{"formula": "monoclinic WMoO6", "sg": "Pm", "case": "two-dimensional structure, 2 layers", "xc": "rev-vdW-DF2", "remark": "doubtful", "electron affinity [eV]": 7.22}